{"formula": "MgPd4Ag4", "sg": "I4/mmm", "xc": "r2SCAN meta-GGA", "shortest Pd–Ag bond length [Å]": 2.79, "shortest Mg–Pd bond length [Å]": 2.80}